First-principles data

When Va_In in InGaZnO₄ (IGZO) in P2/m (Ga and Zn ordered in rows, charge -2, spin 1/2, on the In site with 6 O at a mean 2.19 Å, about Cs symmetry, nucleus: Zn with 5 O at 1.96 to 2.21 Å, 2.02 Å from the atom with the most spin) is calculated with r2SCAN on HSE06 geometries (remark: the isotropic part lacks core polarization), the ⁶⁷Zn Fermi contact parameter a is -25.5 MHz and the ⁶⁷Zn anisotropic hyperfine constant b (A∥ = a + 2b) is 3.85 MHz. We ran DD-PBE0 on HSE06 geometries on the Va_O–N_O complex in wurtzite zinc oxide in P6₃mc (charge 0, spin 1/2, about Cs symmetry, nucleus: Zn with 1 N at 1.87 Å and 2 O at 1.96 Å, 3.39 Å from the atom with the most spin) (remark: this charge is never the stable one; the isotropic part lacks core polarization) and found that its ⁶⁷Zn Fermi contact parameter a is -20.6 MHz and its ⁶⁷Zn anisotropic hyperfine constant b (A∥ = a + 2b) is 3.57 MHz.